First-principles data

Calculations on the reaction O-H* + ZnEt2 → O-ZnEt* + C2H6 (first ligand exchange) on GaN(0001), 3/4 OH- and 1/4 H2O-terminated at the surface Ga atoms (1.05 nm² cell) with r2SCAN+rVV10 (remark: this method missed its lab check on barriers; a higher saddle may lie on the way; other bonds change too; the polar slab has an unscreened field; the saddle covers only a later part of the step) yield a ΔE‡ (from the start of the path) of 0.06 eV, a relative energy of the transition state (zero = separated reactants) of -2.45 eV and an overall reaction barrier, maximum energy rise from any state to a subsequent state, including product desorption of 0.24 eV.